DFT results

Within HSE12s, Cu2InGaSe4 in I-4 (remark: doubtful: it includes the strain energy of another functional's geometry) is found to have an energy of mixing from CuInSe2 and CuGaSe2 in the I-42m structure of -4.672 meV/atom.